r²SCAN gives Li29Zn2O(CN2)15(NH2) (Cm, no. 8) a volume of 12 A^3/atom.
r²SCAN predicts that YPt5Si (yttrium platinum silicide) (P4/mmm, no. 123) has a shear elastic modulus of 77 GPa and a modulus of elasticity of 204 GPa.
r²SCAN gives Rh5Pd3Sn2 (R-3m) a volume of 15 A^3/atom.
r²SCAN+rVV10 predicts that Ti14V8SiCH3Se42 (P3, no. 143) has an exfoliation energy of 13.1 meV/Å^2.